Calculated properties

Crystal; Case; Functional; Remark; d(Ru_ads–Cu_surf), shortest [angstrom]; d(O_ads–Cu_surf), shortest [angstrom]; Maximum Ru-O bond strain in the molecule on adsorption [%]; Total Bader charge of the adsorbed molecule [e]
bare Cu(111) slab; bis(acetylacetonato)dicarbonylruthenium adsorbed, 1.48 nm² cell; r2SCAN+rVV10; the adsorbed molecule has a nearly broken bond; 2.64; 2.06; 109; -0.83